{"formula": "Mo2SSe3", "sg": "P3m1, No. 156", "xc": "LDA", "calculated bandgap [eV]": 0.42}
{"formula": "Al3GaP4", "sg": "Cm, No. 8", "xc": "PBE0", "calculated minimum direct band gap [eV]": 3.343}
{"formula": "Ge3Sn", "sg": "R3m, No. 160", "case": "(0001) biaxial strain, ε = -1%", "xc": "LAK", "remark": "doubtful: the k-mesh, or the interpolation on it, may be too coarse", "DOS near EF (about ±0.2 eV) [states/eV per atom]": 0.015}
{"formula": "C2Co6GeZn", "sg": "P4/mmm, No. 123", "case": "(001) biaxial strain, ε = +0.8%", "xc": "PET-OMAD-S (machine-learned potential)", "E_strained − E_unstrained [meV/atom]": 1.882, "⟨σ∥⟩ (tension positive) [GPa]": 3.709}